Within r2SCAN, Reuss's bound at 300 K, TaInS₂ (space group P6̄m2) is found to have a BR (300 K, r2SCAN) of 51.3 GPa. Experimentally, AlN (wurtzite, P63mc) has a bulk modulus of 210 GPa (300 K). cubic aluminium nitride (space group F4̄3m) was studied in r2SCAN+rVV10, Reuss's bound at 300 K, where its BR (300 K, r2SCAN) equals 206.3 GPa. Within r2SCAN+rVV10, Reuss's bound at 300 K, ZnCuAgGeTe₄ (space group I4̄) is found to have a BR (300 K, r2SCAN) of 51.1 GPa. Within r2SCAN+rVV10, Reuss's bound at 300 K, Ca2LaRuO6 (space group Pc) is found to have a BR (300 K, r2SCAN) of 139.7 GPa.